Compound	Space group	Functional	Result
Zr3Ir	I-42m	r²SCAN	mean Bader charge (Zr) 0.92 e; mean Bader charge (Ir) -2.75 e
Dy5Mg24	I-43m	r²SCAN	mean Bader charge (Dy) 0.84 e